First-principles data

- monoclinic C6H8N4S [C2/c]: r2SCAN+rVV10 self-trapped hole level depth 1.12 eV, self-trapped hole (STH) binding energy 0.384 eV